DFT results

gaseous RuO2I2⁻, doublet, anion of: diiododioxoruthenium by PBE0-D3(BJ)//ωB97X-D3(BJ) -> electronic energy of the quartet relative to the doublet 0.19 eV
gaseous NiCpF⁺, doublet, cation of: (cyclopentadienyl)fluoronickel by PBE0-D3(BJ)//ωB97X-D3(BJ) -> electronic energy of the quartet relative to the doublet 0.49 eV
gaseous Mo(CO)(NO), name: carbonyl(nitrosyl)molybdenum by ωB97M-V//ωB97X-D3(BJ) (remark: the quartet is spin-contaminated, so the true gap may differ much; a ground state's spin is unsure) -> electronic energy of the quartet relative to the doublet 0.01 eV
gaseous Mo(NH2)4⁻, doublet, anion of: tetraamidomolybdenum by r2SCAN-D4//ωB97X-D3(BJ) (remark: a ground state's spin is unsure) -> electronic energy of the quartet relative to the doublet 0.06 eV
gaseous Fe(CO)3(NCMe)⁻, doublet, anion of: (acetonitrile)tricarbonyliron by B2GP-PLYP-D3(BJ)//ωB97X-D3(BJ) (remark: spin-contaminated) -> electronic energy of the quartet relative to the doublet 0.80 eV
gaseous Ni(O2CH)2⁺, doublet, cation of: bis(formato)nickel by B2GP-PLYP-D3(BJ)//ωB97X-D3(BJ) (remark: spin-contaminated) -> electronic energy of the quartet relative to the doublet 0.68 eV
gaseous Ir(OMe)⁻, doublet, anion of: methoxoiridium by PBE0-D3(BJ)//ωB97X-D3(BJ) (remark: a ground state's spin is unsure) -> electronic energy of the quartet relative to the doublet 0.00 eV
gaseous IrBr4, name: iridium tetrabromide by B2GP-PLYP-D3(BJ)//ωB97X-D3(BJ) (remark: a ground state's spin is unsure) -> electronic energy of the quartet relative to the doublet 0.13 eV